First-principles data

r²SCAN run on Al3PO7 (R3m) finished: cell parameter a = 7.693 angstrom, unit-cell parameter c = 6.501 angstrom
HSE06 run on BiNa2Rb (Fm-3m, cubic) finished: volume = 32 Å³ per atom